First-principles data

We ran B2GP-PLYP-D3(BJ)//ωB97X-D3(BJ) on OH⁻ formation via Nb atom loss upon electron attachment to gas-phase Nb(OH) (remark: not checked against measurements) and found that its reaction threshold energy from thermochemistry at 0 K is 3.04 eV. We ran RPBE//rev-vdW-DF2 on CH2N adsorbed on the Al-terminated RuAl(100) surface (remark: the same calculation in rev-vdW-DF2 missed its lab check) and found that its formation energy referenced to gas-phase CH4, NH3 and H2 is 1.60 eV. When SiF4 adsorbed on amorphous Al2O3 with 7.2 F per nm² (coverage 0.90 per nm², intact) is calculated with r2SCAN+rVV10 (remark: one small patch, and a learned potential made the glass; the surface is metastable, as it has a lower form; at best metastable, as a reacted form is lower in r2SCAN+rVV10; a bond of the surface opens), the q_ads (Bader, net) is -0.13 e and the adsorption-induced change in vacuum level, ΔE_vac is 0.08 eV. We ran PBE0-D3(BJ)//ωB97X-D3(BJ) on gaseous NiI⁻ (triplet, anion of: nickel monoiodide) (remark: the singlet is spin-contaminated, so the true gap is probably about twice this; a ground state's spin is unsure) and found that its singlet–triplet splitting ΔEST (singlet minus triplet, no ZPE) is 0.15 eV. When an ordered monolayer of the thiol C11H24OS (R-SH → RS* + ½ H2, R = 11-hydroxyundecyl) on pristine Cu(100) (3.94 molecules/nm², 1 per cell) is calculated with optB88-vdW on rev-vdW-DF2 geometries (remark: not checked against measurements; noisy by about 0.05 eV), the substrate workfunction (WF) before SAM deposition is 4.87 eV. When the cleavage of the Si–O bond by aqueous OH⁻ in the Si(OH)F2-OSi(OH)3 cluster model of SiO2 (explicit solvation by 3 further H2O, 1 mol dm⁻³ etchant, by an associative mechanism) is calculated with r2SCAN-D4/SMD//B3LYP-D4 (remark: this method missed its lab check), the Gibbs energy of activation at 25 °C taken as the largest increase from the reactants or any preceding minimum is 51.8 kJ mol⁻¹ and the base-10 logarithm of the per-bond Eyring rate in s⁻¹ at 25 °C and an etchant concentration of 1 mol L⁻¹ is 3.7. When an O vacancy with added N near the interface of amorphous Al2O3 on bixbyite In2O3(001) (1.9 Å into the amorphous Al2O3 from interface 1) is calculated with HSE06 (remark: one site in one model), the net spin polarization N↑ − N↓ in charge state +3 is 2 μB, the d(N–O), shortest bond of the N atom, q = +3 is 1.273 Å, the Q(N) from IAO analysis, charge state +3 is 0.00 e and the largest atomic Hirshfeld spin population, on N, charge state +3 is 1.24 μB. When a 4-atom Pt cluster on Ag(111) (lowest heaped or upright form) is calculated with r2SCAN+rVV10, the shortest intracluster Pt–Pt distance is 2.53 Å, the shortest bond length to surface Ag is 2.68 Å, the Q_Bader of the cluster is -0.64 e, the cluster net spin magnetic moment from Hirshfeld analysis is 2.2 μB and the energy to detach the cluster from the support with its shape held frozen (positive if bound) is 7.17 eV. We ran RPBE//r2SCAN+rVV10 on the etch step *RuO2F + *F → RuO2F2(g) (the Ru is an adatom, and takes F from the terrace) on Ru(0001) bearing 1.0 terrace F per nm² (A = 1.01 nm² per surface cell) (remark: not checked against measurements; a higher saddle may lie on the way; a structure isn't fully relaxed; its electronic state is in doubt) and found that its reverse activation energy from the adsorbed products is 0.07 eV. When the gas-phase bond fission of MoO2ClI yielding MoOClI + O is calculated with ωB97M-V//ωB97X-D3(BJ) (remark: not checked against measurements; unsure, as CCSD(T) disagrees), the bond dissociation energy at 0 K is 5.70 eV. When the reaction O-H* + SiH2(NEt2)2 → O-SiH(NEt2)2* + H2 (first ligand exchange) on SiO2 (amorphous, OH coverage 4.1 nm⁻²) (lateral cell size 1.45 nm²) is calculated with HSE06-D3(BJ)//r2SCAN+rVV10 with a ωB97M-V cluster correction (remark: r2SCAN+rVV10 missed its lab check on barriers; one patch of a glass that a learned potential made), the Ea (from the adsorbed state) is 1.54 eV, the transition-state energy relative to the separated reactants is 0.24 eV, the reverse activation energy relative to the adsorbed products is 2.38 eV and the overall energy barrier including desorption (largest rise from any state to a subsequent one) is 1.54 eV. We ran harmonic transition-state theory on r2SCAN+rVV10//rev-vdW-DF2 on the reaction Rh(C2H5)(PF3)2* → Rh(PF3)2* + C2H5* on Rh(111) (remark: the same calculation in rev-vdW-DF2 missed its lab check on barriers; the slab's lower magnetic state isn't used) and found that its log₁₀ of the forward rate constant kf (s⁻¹) at 200 °C is 8.5, its log₁₀ of the forward rate constant kf (s⁻¹) at 300 °C is 9.3, its log₁₀ of the forward rate constant kf (s⁻¹) at 400 °C is 9.8 and its log10 of the reverse reaction rate per site in s⁻¹ at unit coverages and 300 °C is 10.4. When an N atom (in C2H6N; bonded to 2 C, and to 2 Mo of the surface; one of 2 alike) of reacted Sn(NMe2)4 (split into C4H12N2Sn (on Mo) and 2 × C2H6N (on Mo)) on bare Mo(110) (coverage 0.89 per nm²) is calculated with r2SCAN ΔSCF on r2SCAN+rVV10 geometries (remark: its lab check passed, but had no case like this; other products may be lower), the N 1s BE (vs. EF, one-point calibration to experiment) is 398.39 eV. When Rh on La's site in hexagonal La2O3 [P-3m1] is calculated with HSE06 (remark: less sure for a partly filled d or f shell; r2SCAN misplaces the host's 4f levels; the host's gap may be too narrow), the (2−/−) CTL above the VBM is 2.96 eV, the (2−/−) CTL below the CBM is 2.32 eV, the (4−/2−) CTL above the VBM is 4.16 eV and the (4−/2−) CTL below the CBM is 1.12 eV. When an ordered monolayer of the phosphonic acid C11H23O3P (R-PO(OH)2 → RPO3H* + ½ H2, R = undec-10-enyl) on pristine Co(0001) (3.17 molecules/nm², 1 per cell) is calculated with BEEF-vdW on rev-vdW-DF2 geometries (remark: not checked against measurements), the grafting energy per molecule from the vapour onto the ungrafted surface (favourable when negative) is -1.77 eV and the substrate workfunction (WF) before SAM deposition is 5.13 eV. We ran RPBE on Pt incorporated on the Ni sublattice in Ni2Si [#62] (Ni 4c site with nearest-neighbor Si at 2.32 Å) (remark: not checked against measurements) and found that its ΔEf relative to the most stable Pt site (Ni-rich limit set by E_f = 0 for a native defect) is 0.00 eV, its ΔEf relative to the most stable Pt site (Si-rich limit set by E_f = 0 for a native defect) is 0.00 eV and its formation energy above that of the most favorable Pt site, for chemical potentials at the middle of their allowed range is 0.00 eV. When the gas-phase reaction MoOCl4 + SiCl(OSiH3)3 → Mo(OSi(OSiH3)3)Cl5 (second reactant: a molecular model of a chloride; surface modeled: silica) is calculated with PW6B95-D3(BJ)//ωB97X-D3(BJ) (remark: not checked against measurements), the ΔH_rxn at 298 K is 6.2 kJ mol⁻¹. When the gas-phase reaction Sn(hfac)2 → Sn(hfac) + hfac (hfac: hexafluoroacetylacetonato) is calculated with a collision-limit estimate on r2SCAN-D4//PBE0-D3(BJ) (remark: not checked against measurements), the log10 of the upper-bound first-order rate constant (s⁻¹) in the high-pressure limit at 200 °C is -19.6, the log10 of the upper-bound first-order rate constant (s⁻¹) in the high-pressure limit at 300 °C is -12.5 and the log10 of the upper-bound first-order rate constant (s⁻¹) in the high-pressure limit at 400 °C is -7.5. When Ca-alloyed BaZrO3 perovskite with 2 Ca on the Ba sublattice per 8 formula units (one quasi-random cell, stress-free, space group Pmm2) is calculated with r2SCAN+rVV10 (remark: not checked against measurements), the O weight at the valence band maximum (VBM) is 0.97, the Zr-projected weight of the conduction band edge is 0.88 and the Ba-projected weight of the conduction band edge is 0.05. We ran r2SCAN+rVV10 on lanthanum-doped Hf0.5Zr0.5O2 in the polar Pca2_1 phase, La on 6.25% of cation sites with compensating V_O on 1.56% of O sites ((001) layer under equibiaxial strain of -2%, one Hf15Zr15La2O63 special quasi-random cell, domain-wall-free switching through Pbcm with oxygen displaced across the cation layers) and found that its mean anion displacement relative to the cations is 0.679 Å and its effective charge of an anion over its travel is -1.98 e. When a Ga atom (bonded to 4 O; 3.94 Å from the defect) at an O vacancy holding one H (charge -1; as H on metal; the missing O was bonded to 2 In, 1 Ga and 1 Zn; nearest metals In at 2.0 Å, In at 2.2 Å, Ga at 2.2 Å, Zn at 2.3 Å and Ga at 3.5 Å) in amorphous mixed oxide of indium, gallium and zinc in the atomic proportions 1:3:2 is calculated with r²SCAN (remark: not checked against measurements; a learned potential made the glass; metals trap two of the electrons, and in HSE06 such forms are almost never as stable as charge +1; without the cell's charged background, about 0.2 eV higher per unit of positive charge; with the core hole its sign may differ), the Ga 1s BE shift (initial state only) vs. mean Ga BE of the defect-free film is -0.42 eV and the initial-state chemical shift of the Ga 1s XPS binding energy from the same atom's defect-free value is -0.02 eV. When Sc-substituted Pbca ZrO2 (antipolar orthorhombic), Sc/(all cations) = 6.25%, compensating O vacancy site fraction = 1.56% (cell and ions relaxed to zero stress, single Zr30Sc2O63 SQS cell) is calculated with r2SCAN+rVV10 (remark: not checked against measurements), the minimum pseudocubic lattice parameter is 5.033 Å, the length of the middle pseudocubic axis is 5.095 Å and the largest pseudocubic lattice parameter is 5.251 Å. When the gas-phase reaction Hf(OMe)3(OtBu) → Hf(OH)(OMe)3 + Me2C=CH2 is calculated with PBE0-D3(BJ), the magnitude of the imaginary frequency at the transition state is 1526 cm⁻¹, the interatomic distance between carbon and hydrogen in the transition state, for the bond that breaks is 1.252 Å, the interatomic distance between oxygen and carbon in the transition state, for the bond that breaks is 2.160 Å and the O···H separation in the TS structure for the nascent bond is 1.423 Å. We ran transition-state theory on optB88-vdW//r2SCAN+rVV10 on HfCl4 adsorbed on a full inhibitor layer of ethanol (bound by EtOH → C2H5O* + H*; 5.1 per nm²), less one molecule per cell, on bare TiSi2(001) in the C54 phase (slab cell with a surface area of 1.57 nm²) (remark: not checked against measurements; the slab has a lower form; with estimated vibrations) and found that its Arrhenius Ea for molecular desorption at 250 °C is 0.60 eV, its log10 of the molecular desorption rate constant in s⁻¹ at 150 °C is 9.4, its log10 of the molecular desorption rate constant in s⁻¹ at 250 °C is 10.7 and its log10 of the molecular desorption rate constant in s⁻¹ at 350 °C is 11.6. We ran HISS on Cu_Ga with added H near the a-Al2O3/a-InGaZnO4 interface (1.9 angstroms inside the InGaZnO4 (amorphous) from interface 1) (remark: one site in one model; shallow levels aren't counted; includes a wider rearrangement of the stack; its depth differs with its charge) and found that its stable charge state at the VBM of amorphous InGaZnO4 is 3 e and its stable charge state with the Fermi level at the conduction band minimum of a-InGaZnO4 is -1 e. We ran one-shot HSE06 on r2SCAN+rVV10 orbitals and geometries on a t-HfO2 (001) slab in vacuum (P42/nmc, 6 cation layers) (Miller indices referred to a 3.6 × 3.6 × 5.2 Å cell, 2 HCl adsorbed per 25 Å² surface cell on each side) (remark: this method missed its lab check; sensitive to the arrangement of H; the k-mesh can miss a band edge) and found that its ionisation potential from the bulk valence band maximum averaged over the two faces is 9.91 eV. We ran HSE06 on Si on Hf's site in a stack of amorphous HfO2 between Pt(111) electrodes (3.2 Å from the electrode's outer plane at interface 1, in the amorphous HfO2, at a site bonded to 6 O, 9.9×10¹³ per cm²) (remark: one site in one model; another form of the defect shifts it differently; run without spin; only its sign was checked against measurements) and found that its electron barrier shift (positive for an increase in effective work function) is 0.52 eV. We ran DD-PBE0 on V_O in low-density a-InGaZnO4 (5.24 g/cm³) (structure 5, 168 atoms per cell) (remark: a learned potential made the glass; not checked against measurements; corrected for the glass's own relaxation) and found that its EC − ε(+2/0) with each charge state at its lowest-energy site is 0.28 eV. We ran ωB97M-V//ωB97X-D3(BJ) on the I-loss channel forming CBr⁻ in DEA to gaseous CBrI (remark: not checked against measurements) and found that its reaction threshold energy from thermochemistry at 0 K is 0.46 eV. We ran HSE06 on O vacancy with added F near the amorphous SiO2/amorphous InGaZnO4 interface (1.3 angstroms inside the InGaZnO4 (amorphous) from interface 1) (remark: one site in one model; not checked against measurements) and found that its binding energy of F relative to a free F atom (positive if bound), charge state +1 before and after binding is 5.91 eV. When gaseous W(vinyl)F5⁺ (doublet, rearranged, cation of: pentafluoro(vinyl)tungsten) is calculated with ωB97X-D3(BJ), the Hirshfeld atomic charge of W is 1.04 e, the min. signed Hirshfeld charge on one F atom is -0.13 e, the most positive fluorine Hirshfeld atomic charge is 0.02 e, the Hirshfeld ρs(W) is 0.75, the lowest Hirshfeld spin population (Nα − Nβ) on one F atom is 0.01 and the highest Hirshfeld spin population among the fluorine atoms is 0.08. We ran B2GP-PLYP-D3(BJ)//ωB97X-D3(BJ) on gas-phase negative ion formation via e⁻ + SiF3I → SiF2I + F⁻ (remark: not checked against measurements) and found that its reaction threshold energy from thermochemistry at 0 K is 3.30 eV.